Calculated properties

[PBEsol] Ga3AlP3As (Cm), (010) surface, 7.9 Å film: electron affinity = 4.09 eV
[rev-vdW-DF2] Nb3SSe5 (Cm) (remark: doubtful): density of states within about 0.4 eV of the Fermi level = 0.722 states/eV per atom